## VCo$_{6}$Si (space group P4/mmm, tetragonal)
r2SCAN results
relative change in magnetic moment per unit volumetric strain, (dM/M)/(dV/V): 3.05
K: 131 GPa

## MnFe$_{2}$Al$_{3}$ (space group Pmmm, orthorhombic)
r2SCAN results
relative change in magnetic moment per unit volumetric strain, (dM/M)/(dV/V): 0.91
K: 125 GPa

## Co$_{2}$Zn$_{2}$Ge (space group P$\bar{3}$m1, trigonal)
r2SCAN results
relative change in magnetic moment per unit volumetric strain, (dM/M)/(dV/V): 4.53
K: 111 GPa

## Sr6PdCu (space group R-3)
r2SCAN results
relative change in magnetic moment per unit volumetric strain, (dM/M)/(dV/V): -0.17

## V$_{5}$As$_{4}$ (space group I4/m, tetragonal)
r2SCAN results
relative change in magnetic moment per unit volumetric strain, (dM/M)/(dV/V): 23.7

## Fe5Sb4 (space group Imm2)
r2SCAN results
relative change in magnetic moment per unit volumetric strain, (dM/M)/(dV/V): 0.82

## V3Fe2Ru2 (space group R-3m)
r2SCAN results
relative change in magnetic moment per unit volumetric strain, (dM/M)/(dV/V): 6.34
K: 163 GPa

## CeRuPO (space group P4/nmm, tetragonal)
r2SCAN results
relative change in magnetic moment per unit volumetric strain, (dM/M)/(dV/V): 2.27

## MnVSe$_{3}$ (space group P2$_{1}$/m, monoclinic)
r2SCAN results
relative change in magnetic moment per unit volumetric strain, (dM/M)/(dV/V): 0.31
K: 55.6 GPa

## MnPtSe$_{4}$ (space group P2/m, monoclinic)
r2SCAN+rVV10 results
relative change in magnetic moment per unit volumetric strain, (dM/M)/(dV/V): 0.05
K: 15.8 GPa

## (O$_{2}$)RhF$_{6}$ (space group P$\bar{1}$, triclinic)
r2SCAN+rVV10 results
relative change in magnetic moment per unit volumetric strain, (dM/M)/(dV/V): 0.19

## Sr$_{2}$MnPtO$_{6}$ (space group I4/m, tetragonal)
r2SCAN+U results
relative change in magnetic moment per unit volumetric strain, (dM/M)/(dV/V): 3.27
K: 132 GPa

## Pr$_{2}$Cr$_{3}$Co$_{14}$ (space group R$\bar{3}$m, rhombohedral)
r2SCAN results
remark: 4f moments left out
relative change in magnetic moment per unit volumetric strain, (dM/M)/(dV/V): 1.60

## Zr$_{2}$V$_{3}$Ni (space group R$\bar{3}$m, rhombohedral)
r2SCAN results
relative change in magnetic moment per unit volumetric strain, (dM/M)/(dV/V): 31.0

## 2H-NbTe$_{2}$ (space group P6$_{3}$/mmc, hexagonal)
r2SCAN+rVV10 results
relative change in magnetic moment per unit volumetric strain, (dM/M)/(dV/V): 2.62

## Ba$_{8}$PdN$_{2}$ (space group C2/m, monoclinic)
r2SCAN+rVV10 results
relative change in magnetic moment per unit volumetric strain, (dM/M)/(dV/V): -0.76